Calculated properties

Calculations on the band of the rock of CH3 bonded to N (mixed with the antisymmetric deformation of CH3 bonded to N; Si-N stretch of N bonded to two C and Si; the highest in wavenumber of 4 such; one mode per cell) at the reacting site after the step O-H* + SiMe2(NMe2)2 → O-SiMe(NMe2)2* + CH4 on SiO2(101) (α-cristobalite, 4.9 single silanols/nm²) (lateral cell size 1.6 nm²) with r2SCAN+rVV10 (remark: not checked against measurements; the product may have lower forms) yield an infrared band strength per cell for out-of-plane polarisation of 15 km/mol.